First-principles data

[DFT-HSE06] Ga4IrPd3Y2 (P-4m2), Si-for-Ga substitution (site 2 of 3), 1 in 12: N(E) within ~0.4 eV of EF = 0.428 states/eV per atom
[optB88-vdW] BrLa5Sb3 (P63/mcm), neutral Sb vacancy, 36-atom cell: N(E) within ~0.4 eV of EF = 0.798 states/eV per atom
[OFR2] SnGe3Si (R3m), Sb substituting for Sn (site 1 of 2), 1 in 6: N(E) within ~0.4 eV of EF = 0.198 states/eV per atom
[DFT-r2SCAN] Al3CoCuHf3Rh (P-6): N(E) within ~0.4 eV of EF = 0.375 states/eV per atom
[TASK] AlPd2Y2 (P4/mbm), neutral Pd vacancy, 30-atom cell: N(E) within ~0.4 eV of EF = 0.540 states/eV per atom
[DFT-PBEsol] Al3MoNb12 (Pmmm), neutral Al vacancy (site 1 of 2), 32-atom cell: N(E) within ~0.4 eV of EF = 1.062 states/eV per atom
[DFT-r2SCAN] AlGa4Rh (I4/mcm), Sn-for-Al substitution, 1 in 4: N(E) within ~0.4 eV of EF = 0.345 states/eV per atom
[BEEF-vdW] PSb3Zr5 (P63/mcm), neutral interstitial N, 36-atom cell: N(E) within ~0.4 eV of EF = 0.553 states/eV per atom
[DFT-HSE06] SSc2 (P63mc), neutral Sc vacancy (site 1 of 2), 24-atom cell: N(E) within ~0.4 eV of EF = 0.621 states/eV per atom
[DFT-HSE06] Au2BiIn2Sn (R3m), neutral In on the Au site (next to 1 Bi, 6 In and 1 Sn), 24-atom cell: N(E) within ~0.4 eV of EF = 0.364 states/eV per atom
[AM05] GeLaPtSi (P21/m), Pb-for-Ge substitution, 1 in 8: N(E) within ~0.4 eV of EF = 0.368 states/eV per atom
[rev-vdW-DF2] Pt5Se7Te3 (Cm), neutral interstitial Se, 45-atom cell: N(E) within ~0.4 eV of EF = 0.321 states/eV per atom
[DFT-HSE06] IrV3Zr2 (R-3m) (remark: doubtful: the average over energy may be far from the value at the Fermi level itself, and can even change the other way): N(E) within ~0.4 eV of EF = 0.445 states/eV per atom
[DFT-PBEsol] Pt2Cu3Zn3 (Pmmm), neutral Cu vacancy (next to 2 Cu, 4 Pt and 6 Zn), 32-atom cell: N(E) within ~0.4 eV of EF = 0.295 states/eV per atom
[r2SCAN+rVV10] fct CoPt, Sn-for-Pt substitution, 1 in 16: N(E) within ~0.4 eV of EF = 0.789 states/eV per atom, spin polarization near the Fermi level = -64.91 %, cell spin magnetic moment = 37.9 Bohr magnetons, largest local magnetic moment (spin contribution) = 2.163 Bohr magnetons
[DFT-r2SCAN] HfNi6Ga6 (C2/m), Zn substituting for Ga (site 3 of 3), 1 in 12: N(E) within ~0.4 eV of EF = 0.552 states/eV per atom
[DFT-r2SCAN] Rh6Si4Y (P-6m2), Pt-for-Rh substitution (4-fold site), 1 in 18: N(E) within ~0.4 eV of EF = 0.347 states/eV per atom
[TM] CoFe2Ni4 (R3m), Al-for-Ni substitution (site 3 of 4), 25% Al: N(E) within ~0.4 eV of EF = 0.995 states/eV per atom, spin polarization near the Fermi level = -54.16 %, cell spin magnetic moment = 8.236 Bohr magnetons, largest local magnetic moment (spin contribution) = 2.617 Bohr magnetons
[BEEF-vdW] SnTe10Zr (Amm2): N(E) within ~0.4 eV of EF = 0.405 states/eV per atom
[WC] Al3Ti4 (Cmmm): N(E) within ~0.4 eV of EF = 0.699 states/eV per atom
[r2SCAN+D3(BJ)] HfNbTe8Zr2 (P-1), neutral Te vacancy (site 2 of 4), 24-atom cell: N(E) within ~0.4 eV of EF = 0.392 states/eV per atom
[BLYP] AgBi2SbTe4 (I4/mmm): N(E) within ~0.4 eV of EF = 0.482 states/eV per atom
[DFT-r2SCAN] BMn2 (I4/mcm): N(E) within ~0.4 eV of EF = 0.937 states/eV per atom
[mTASK] AlMgSn2Sr (I-4m2): N(E) within ~0.4 eV of EF = 0.271 states/eV per atom
[r2SCAN+rVV10+SOC] Al3BaMn (Pm-3m): N(E) within ~0.4 eV of EF = 0.378 states/eV per atom
[r2SCAN-L] Cd3S4Sn (P4/mmm), Se-for-S substitution (next to 5 Cd and 1 Sn), 1 in 16: N(E) within ~0.4 eV of EF = 0.104 states/eV per atom
[DFT-r2SCAN] Au4SbSr (F-43m), neutral interstitial O, 24-atom cell: N(E) within ~0.4 eV of EF = 0.279 states/eV per atom
[DFT-PBEsol] Ni3Zn4 (P63/m), neutral C interstitial, 28-atom cell: N(E) within ~0.4 eV of EF = 0.480 states/eV per atom
[r2SCAN+SOC] TaRh2Ga (P4/mmm), neutral Rh-on-Ta antisite, 32-atom cell: N(E) within ~0.4 eV of EF = 0.464 states/eV per atom
[rVV10] S8TaV2W (P-6m2): N(E) within ~0.4 eV of EF = 0.391 states/eV per atom, spin polarization near the Fermi level = -25.44 %, largest local magnetic moment (spin contribution) = 0.824 Bohr magnetons
[r2SCAN+rVV10] Si2Zr (C2/c): N(E) within ~0.4 eV of EF = 0.253 states/eV per atom
[DFT (LDA)] La2ScTe6Y3 (P-1): N(E) within ~0.4 eV of EF = 0.667 states/eV per atom